First-principles data

Q: What does HSE06 give for Zr3Pt3Sb4 (I-43d)?
A: The calculated band gap E$_g$ is 1.1 eV.

Q: What does r2SCAN give for Ta$_4$Mn$_5$Al (No. 123)?
A: The absorption cross section per particle volume (C$_{abs}$/V) for a small sphere immersed in water, 400 to 700 nm is 9.2 μm²/μm³ and the absorption cross section per particle volume (C$_{abs}$/V) for a small sphere immersed in water, 700 to 1350 nm is 3.5 μm²/μm³.

Task: estimate the r2SCAN+U result for Cu$_3$(SeO$_3$)$_2$Cl$_2$ (No. 2).
Answer: ΔE$_{hull}$ 0.0 meV per atom and ρ 4.19 g/cm3

Q: What does r2SCAN give for SrCa2AuN (No. 123)?
A: The average QTAIM charge of Sr is 1.33 e, the average QTAIM charge of Ca is 1.35 e, the average QTAIM charge of Au is -1.98 e and the average QTAIM charge of N is -2.05 e.

Task: estimate the r2SCAN result for Ti$_9$SnO$_{20}$ (No. 12).
Answer: n(Ti 3d) per atom summed over filled states 1.9, band center ε_3d − E$_{VBM}$ of occupied Ti states -3.67 eV, n(Sn 5s) per atom summed over filled states 0.6, band center ε_5s − E$_{VBM}$ of occupied Sn states -6.89 eV, n(Sn 5p) per atom summed over filled states 0.8 and band center ε_5p − E$_{VBM}$ of occupied Sn states -4.50 eV

Q: What does r2SCAN give for TaRh2Cu (Fm-3m)?
A: The CIELAB lightness L* is 74, the color coordinate a* is -4, the CIELAB yellow-blue coordinate b* is -8 and the colour coordinate C* (CIELAB) is 9.

Q: What does r2SCAN+rVV10 give for CsK$_2$MgBr$_5$ (No. 71)?
A: The nearest-neighbour Mg–Br distance is 2.59 angstrom, the nearest-neighbour K–Br distance is 3.18 angstrom and the nearest-neighbour Cs–Br distance is 3.82 angstrom.

Q: What does r2SCAN give for TiWRh$_6$ (No. 123)?
A: The bulk modulus B$_0$ is 283 GPa.

Q: What does r2SCAN give for La3NiRh8 (R-3m)?
A: The N_5d(E$_F$) of La in states/(eV·La atom) is 0.32, the N_4f(E$_F$) of La in states/(eV·La atom) is 0.055, the N_3d(E$_F$) of Ni in states/(eV·Ni atom) is 0.99 and the N_4d(E$_F$) of Rh in states/(eV·Rh atom) is 0.96.

Task: estimate the r2SCAN+rVV10 result for BiCuP$_2$Se$_6$ (No. 163).
Answer: in-plane electron effective mass m*$_{ab}$ 0.16 m₀ and c-axis electron effective mass 0.72 m₀

Task: estimate the r2SCAN result for NiCuZn5 (P4/mmm).
Answer: N_3d(E$_F$) of Ni in states/(eV·Ni atom) 0.56, N_3d(E$_F$) of Cu in states/(eV·Cu atom) 0.049 and N_3d(E$_F$) of Zn in states/(eV·Zn atom) 0.009

Task: estimate the r2SCAN+rVV10 result for KNa2BS3 (Pmmn).
Answer: magnitude of the Na quadrupole coupling constant 2.02 MHz, highest Na NQR frequency 1.01 MHz, electric field gradient V$_{zz}$ at B 2.43 ×10²¹ V/m², EFG asymmetry parameter η at the B site 0.04, magnitude of the B quadrupole coupling constant 2.38 MHz and highest B NQR frequency 1.19 MHz

Q: What does r2SCAN+rVV10 give for Ba$_8$Cu$_3$In$_4$N$_5$ (No. 71)?
A: The electronic density of states at the Fermi level N(E$_F$) is 0.24 per eV per atom.

Q: What does r2SCAN give for 3R-calcium disilicide?
A: The Im ε$_{inter}$ at ħω = 0.5 eV is 0.00, the Im ε$_{inter}$ at ħω = 0.75 eV is 0.48, the Im ε$_{inter}$ at ħω = 1 eV is 2.1, the Im ε$_{inter}$ at ħω = 1.25 eV is 3.4, the Im ε$_{inter}$ at ħω = 1.5 eV is 4.3 and the Im ε$_{inter}$ at ħω = 2 eV is 7.4.

Task: estimate the r2SCAN result for Mg$_2$Zr$_3$PdPt$_2$Al (No. 38).
Answer: real dielectric function ε$_1$(633 nm) -6.6 and dielectric loss factor ε″ at 633 nm wavelength 24

Task: estimate the r2SCAN+U result for La$_4$CoO$_8$ (No. 15).
Answer: nearest-neighbour Co–O distance 1.82 angstrom and nearest-neighbour La–O distance 2.28 angstrom